Calculated properties

Task: estimate the HSE06 at r2SCAN's lattice result for the aluminum-nitrogen pair (AlZr–NO) in monoclinic ZrO₂ (charge +3, at a 3-fold site of O, C1 symmetry, local vibrational mode: the highest of 2, mainly a stretch of O-N) (remark: its lab check passed, but had no case like this).
Answer: harmonic wavenumber for a supercell of 72 lattice sites with single-k-point sampling 1334 cm⁻¹

Q: What does RPBE//rev-vdW-DF2 give for the reaction Cu(hfac)(vtms)* → Cu(hfac)* + vtms* on Cu(111) (hfac: hexafluoroacetylacetonate, vtms: vinyltrimethylsilane, SiC5H12) (remark: only an estimate, as no saddle converged)?
A: The transition-state energy referenced to the vapor-phase reactant is 2.19 eV.

Task: estimate the HSE06 on r2SCAN geometries result for an O atom (bonded to 3 In; 2.65 Å from the defect) at an O vacancy holding one H (charge +1; as H on metal; the missing O was bonded to 4 In; nearest metals In at 1.9 Å, In at 2.4 Å, In at 2.4 Å, In at 2.8 Å and Zn at 3.5 Å) in amorphous InZnO_x (In/Zn = 2/1) (remark: such values missed their lab check; a learned potential made the glass).
Answer: ¹⁷O C_Q 4.54 MHz

Q: What does LDA + Landauer transport give for the fcc Rh(111) / ~10 Å melt-quenched Ti₂ON / fcc Rh(111) junction (most stable of 3 small sampled cells, bottom-to-top order, close-packed rows aligned, the two electrodes aligned) (remark: the same calculation in r2SCAN missed its lab check on sharp joins of pure metals; a learned potential made the glass; its magnetic state is unsure)?
A: The ASR (area-specific resistance) is 4.68 fΩ m², the mean electron reflection probability is 91.2 % and the ballistic Landauer conductance per unit area is 0.1947 ×10¹⁵ S/m².

Q: What does optB88-vdW on rev-vdW-DF2 geometries give for an ordered monolayer of the thiol C10H5F17S (R-SH → RS* + ½ H2, R = 1H,1H,2H,2H-perfluorodecyl) on uncoated TiC(100) substrate (areal density 3.57 nm⁻², 2-molecule supercell) (remark: not checked against measurements; noisy by about 0.05 eV)?
A: The bare-surface work function Φ_0 is 4.68 eV.

Q: What does HSE06-D3(BJ)//r2SCAN+rVV10 give for the etch step O3(g) → O (on 1 S) + O2 (near the surface, with no covalent bond to it) (O3 breaking its O-O bond) on WS₂ (monolayer) (in-plane supercell area: 1.39 nm2) (remark: not checked against measurements; a spin crossing wasn't calculated; its electronic state is in doubt)?
A: The activation barrier relative to the adsorbed state is 0.97 eV, the reverse activation barrier, E_a,rev is 3.15 eV and the largest cumulative energy rise between any state and a later one on the reaction pathway is 0.97 eV.

Q: What does r2SCAN+rVV10//rev-vdW-DF2 give for the surface reaction Rh(cyclo[CCHCHCHCH])(CO)₂_ads → Rh(CO)₂_ads + cyclo[CCHCHCHCH]_ads on Rh(100) (remark: this method puts whole depositions too far uphill; an adsorbate's ring lies on the surface, and has nearly left its metal)?
A: The ΔE_r (each adsorbed species calculated separately) is 0.61 eV.

Task: estimate the r²SCAN result for a Ga atom (bonded to 4 O; 3.76 Å from the defect) at an O vacancy with one H 2.6 Å away (charge -1; as H on metal; the missing O was bonded to 4 Zn; the metals nearest to the vacant site are Zn at 1.5 Å, Zn at 1.6 Å, Zn at 1.8 Å, Zn at 2.1 Å and Zn at 3.5 Å) in amorphous Ga-Zn oxide (Ga:Zn = 1:2) (remark: such values missed their lab check; a learned potential made the glass; metals trap two of the electrons, and in HSE06 such forms are almost never as stable as charge +1).
Answer: NQCC C_Q for Ga-71 18.9 MHz and quadrupole asymmetry parameter η 0.68

Task: estimate the r2SCAN on HSE06 geometries result for the carbon-tungsten pair (CO–WHf) in monoclinic HfO₂ (charge +1, spin 1/2, on the O site with 4 Hf at a mean 2.20 Å, about C1 symmetry, nucleus: O with 1 W at 1.96 Å and 2 Hf at 2.15 to 2.16 Å, 2.62 Å from the atom with the most spin) (remark: this charge is never the stable one; in a test radical the isotropic part was over 25% off the all-electron value).
Answer: ¹⁷O isotropic hyperfine coupling constant -11.2 MHz and ¹⁷O anisotropic HFCC A_aniso (A∥ = A_iso + 2A_aniso) -5.33 MHz

Task: estimate the r²SCAN result for interstitial O at the Ga core of the 90° Shockley partial in GaSb (F-43m) (Burgers vector 1/6⟨112⟩, line along ⟨110⟩, glide plane (111), core structure: glide set, with the double-period reconstruction, one defect per 17.3 Å of line).
Answer: d_NN(O), bulk, q = 0 1.81 Å, Löwdin charge of O in the bulk, charge state 0 -0.79 e and V_rel in bulk (charge state 0) 14.4 Å³

Task: estimate the harmonic transition-state theory on RPBE//rev-vdW-DF2 result for the reaction Al(CH3)2Cl* + CuCl* → Al(CH3)2Cl2* + Cu* on Al/Cu-terminated θ-CuAl2(101) (remark: the surface itself rearranges; the path's real top is probably higher; only an estimate, as no saddle converged).
Answer: log10(k_f/s⁻¹) at 200 °C, per site at unit coverages 6.4, log10(k_f/s⁻¹) at 300 °C, per site at unit coverages 7.4, log10(k_f/s⁻¹) at 400 °C, per site at unit coverages 8.1 and lg(k_rev/s⁻¹) at 300 °C, site-normalised, unit coverages 8.3

Q: What does r2SCAN ΔSCF give for an In atom (with a share of the trapped electrons; neighbours O at 2.10, 2.13 and 2.16 Å; nearest metal Ga at 2.65 Å; 1.34 Å from the defect) at an O vacancy (charge 0; the missing O was bonded to 1 In and 2 Ga; nearest metals In at 1.3 Å, Ga at 1.8 Å, Ga at 2.4 Å, In at 3.3 Å and Zn at 3.5 Å) in amorphous phase of In-Ga-Zn-O with 2:3:1 cation stoichiometry (remark: not checked against measurements; a learned potential made the glass)?
A: The indium 3d core-level binding energy minus its mean value in the film without defects is -0.05 eV.

Q: What does r²SCAN give for the hafnium-hydrogen pair (Hf_Ga–Hᵢ) in monoclinic Ga₂O₃ (charge 0, on the Ga site with 6 O at 1.94 to 2.07 Å, atom: O with 3 Ga at 1.87 to 1.88 Å, 2.3 Å from the defect)?
A: The net Bader charge on O in the ground state is -1.29 e and the defect-induced change in the Bader charge on oxygen is 0.01 e.

Q: What does LAK on r2SCAN geometries give for a Ga atom (neighbours O at 1.87, 1.88, 1.89 and 1.89 Å; nearest metal In at 2.90 Å; 2.15 Å from the defect) at an O vacancy (charge +2; the missing O was bonded to 1 In and 2 Ga; nearest metals Ga at 2.1 Å, Ga at 2.2 Å, In at 2.3 Å, Ga at 3.2 Å and In at 3.5 Å) in amorphous In-Ga oxide (In:Ga = 2:1) (remark: such values missed their lab check; a learned potential made the glass)?
A: The NQCC C_Q for Ga-71 is 29.4 MHz and the quadrupole asymmetry parameter η is 0.41.

Q: What does DD-PBE0 on HSE06 geometries give for an osmium-for-silicon substitution (OsSi) in alpha-quartz SiO₂ (charge -1, spin 3/2, about C2 symmetry, nucleus: Si with 4 O at 1.60 to 1.62 Å, 3.03 Å from the atom with the most spin, mean of 2 alike) (remark: the isotropic part lacks core polarization)?
A: The isotropic hyperfine constant a(²⁹Si) is -3.24 MHz and the ²⁹Si anisotropic hyperfine parameter b (with A∥ = a + 2b) is -0.73 MHz.

Q: What does rev-vdW-DF2 on r2SCAN+rVV10 geometries give for the reaction Sn-O + H2O → Sn-OH + H-O of one molecule with one Sn-O bond in amorphous SnO2 (at one 2.22 Å bond picked as typical, with the attacked Sn bonded to 7 O, and the leaving O to 3 Sn at angles of 113° and 139° to the bond) (remark: barely checked against measurements; a learned potential made the glass; probably about 0.2 eV too low, to judge by coupled cluster on molecules; the search is unsure in glasses with a metal; the attacked bond doesn't fully break)?
A: The reaction barrier measured from the free molecule and the empty glass is 2.07 eV.

Q: What does HSE06 give for a mercury-for-gallium substitution (HgGa) in GaN (charge 0, spin 1/2, about Cs symmetry, nucleus: N with 3 Ga at 1.94 to 1.95 Å and 1 Hg at 2.32 Å, with the most spin)?
A: The p contribution to the site's PAW-sphere spin magnetisation is 0.397 electrons.

Task: estimate the rev-vdW-DF2 result for the reaction SiH4* → SiH3* + H* on Si-terminated Mo3Si(110) precovered with 3.7 PF3 per nm² (1.35 nm² cell) (remark: the layer rearranges into a higher form than its reference, and a lower one may exist).
Answer: length of the breaking Si-H bond in the transition state 2.38 Å, magnitude of the TS imaginary frequency with the slab atoms held fixed 431 cm⁻¹, net atomic Bader charges summed over the adsorbate in the transition state -0.41 e and E_ZPE(TS) − E_ZPE(IS) -0.08 eV

Task: estimate the RPBE//rev-vdW-DF2 result for the reaction cyclo[CH(SiI3)CHCHCHCH]* → cyclo[CH(SiI2)CHCHCHCH]* + I* on Co/Si-terminated CoSi2(110) (remark: not checked against measurements).
Answer: ΔE_r (each adsorbed species calculated separately) -0.94 eV

Task: estimate the r²SCAN result for N on Si's site at the perfect screw dislocation in Si (Fd-3m) (Burgers vector 1/2⟨110⟩, line along ⟨110⟩, core structure: glide set, reconstructed with a double period, one defect per 15.4 Å of line).
Answer: d_NN(N), bulk, q = 0 1.84 Å, Löwdin charge of N in the bulk, charge state 0 -0.86 e, m_Hirshfeld(N) in the bulk, q = 0 0.07 μ_B and V_rel in bulk (charge state 0) -18.7 Å³

Q: What does r2SCAN with HSE06 band edges give for argon in an interstitial position (Arᵢ) in tausonite (SrTiO₃) (remark: the carriers may be the host's own; a lower state may be missing; the guest may have taken a host atom's site; the host's gap is unsure; the carriers probably lie mostly on the host's atoms)?
A: The (0/2+) transition level above the valence band is 1.83 eV and the (0/2+) transition level below the conduction band is 1.50 eV.

Task: estimate the RPBE result for a single Ge atom adsorbed on Ta(110) (remark: not checked against measurements).
Answer: energy of adsorption from the free atom (negative for stable adsorption) -4.344 eV

Task: estimate the PBEsol ΔSCF on r2SCAN+rVV10 geometries result for a Ti atom (in Cl3H5HfN3Ti; bonded to 2 N and 3 Cl, and to N of the surface) of the adsorbed product of the step Hf-N-H* + TiCl4 → Hf-N-TiCl3* + HCl (earlier: HfCl4 binds at N-H and loses Cl as HCl, then NH3 replaces the grafted group's Cl with NH2, releasing HCl (three times)) on β-Si₃N₄(0001) surface with 6.0 NH₂ and 6.0 NH groups per nm² (adsorbed at an areal density of 0.67/nm²) (remark: not checked against measurements; the product may have lower forms; less sure, as electrons probably drifted into a level that the hole pulls down; less sure for a transition metal in a compound).
Answer: XPS chemical shift of Ti 2p3/2 vs. Ti bonded to 4 Cl in TiCl₄(g) -4.28 eV

Task: estimate the rev-vdW-DF2 result for the band of the antisymmetric C-H stretch of CH2 bonded to C and Ru (one mode per cell) at the reacting site after the step Pt(MeCp)Me3 → C9H15Pt* + H* (Pt(MeCp)Me3 dissociates at a C-H bond of the ring's methyl) on bare Ru(0001) (1.0 nm² cell) (remark: not checked against measurements; the product may have lower forms).
Answer: I_IR per cell (E ⊥ surface) 0.0 km/mol

Q: What does r2SCAN+rVV10//rev-vdW-DF2 give for the reaction CH3CH2OH* → CH2CH2OH* + H* on Ir(111) precovered with 3.1 acac per nm² (1.61 nm² cell, acac: acetylacetonate) (remark: the same calculation in rev-vdW-DF2 missed its lab check on clean surfaces' barriers; the layer has a lower arrangement that the search missed; the layer rearranges into a higher form than its reference, and a lower one may exist; the search may have missed a lower arrangement of the layer)?
A: The activation energy from the adsorbed reactant is 1.10 eV and the transition-state energy referenced to the vapor-phase reactant is 0.37 eV.

Q: What does HSE06 on r2SCAN+rVV10 geometries give for (Zn, Sn) co-doped layered hexagonal AlN with 4.17% Zn and 4.17% Sn on the cation sites, layers held flat (cell and ions relaxed to zero stress, single Al₄₄Zn₂Sn₂N₄₈ SQS cell) (remark: not checked against measurements)?
A: The valence band offset relative to the wurtzite phase (anion-aligned) is 0.88 eV and the conduction-band offset relative to the wurtzite phase, aligned at the anions is 0.38 eV.

Q: What does r²SCAN give for the carbon-silicon pair (CAl–SiAl) in sapphire (Al₂O₃) (charge -1, C1 symmetry, local vibrational mode: the 2nd highest of 5) (remark: its lab check passed, but had no case like this)?
A: The change in harmonic wavenumber when the defect's carbon-12 atom is replaced by carbon-13 is -1.0 cm⁻¹ and the isotopic shift Δν in the harmonic approximation (³⁰Si relative to ²⁸Si at the Si atom of the defect) is -13.7 cm⁻¹.

Task: estimate the RPBE//rev-vdW-DF2 result for the reaction SiHN(CH3)2* → N(CH3)2* + SiH* on Si/Ti-terminated Ti5Si3(0001) (remark: not checked against measurements; the program warned about an electronic state).
Answer: ΔE_r (each adsorbed species calculated separately) 0.27 eV

Task: estimate the DD-r2SCAN result for Si on La's site next to Sr on La's site in hexagonal La2O3 (P-3m1) (in its lowest form at each charge) (remark: not checked against measurements).
Answer: V_rel (q = 0) -3.4 Å³, strain derivative of the formation energy in charge state 0 under tensile biaxial strain in the (001) plane 266 meV/%, lowest slope of formation energy vs. tensile strain among defect orientations, uniaxial stress along [100], charge 0 45 meV/% and strain derivative of the defect formation energy for uniaxial stress along [100] (tensile strain positive), charge state 0, maximum over defect orientations 54 meV/%

Task: estimate the rev-vdW-DF2//r2SCAN+rVV10 result for the reaction H* + H* → H2(g) (recombinative desorption) at two bonded surface atoms (C-H and C-H) on H/diamond(110) (1.07 nm² simulation cell) (remark: r2SCAN+rVV10 missed its lab check on barriers; a spin crossing wasn't calculated; its electronic state is in doubt; the saddle may be that of another motion).
Answer: forward reaction barrier, E_a,fwd 4.17 eV and reverse activation energy from the adsorbed products 0.98 eV

Task: estimate the RPBE//rev-vdW-DF2 result for SiH3Cl adsorbed on Ru/Si-terminated CsCl-type RuSi(110) precovered with 6.2 CO per nm² (periodic surface cell of 0.97 square nanometres) (remark: the same calculation in rev-vdW-DF2 missed its lab check on clean surfaces; it may split as it lands).
Answer: adsorption energy (negative values indicate binding) 0.12 eV

Task: estimate the transition-state theory with Eckart tunneling on r2SCAN-D4//ωB97X-D3(BJ) result for the gas-phase protolysis Zr(N(CH3)2)4 + CH3OH → Zr(N(CH3)2)3(CH3O) + HN(CH3)2 (remark: the same calculation in ωB97M-V missed its lab check on rates; overstated, as the saddle lies below the reactants).
Answer: log10 of the high-pressure-limit rate constant (cm³ molecule⁻¹ s⁻¹) at 100 °C -9.7, log10 of the high-pressure-limit rate constant (cm³ molecule⁻¹ s⁻¹) at 200 °C -10.6, log10 of the high-pressure-limit rate constant (cm³ molecule⁻¹ s⁻¹) at 300 °C -11.3 and log10 of the high-pressure-limit rate constant (cm³ molecule⁻¹ s⁻¹) at 400 °C -11.7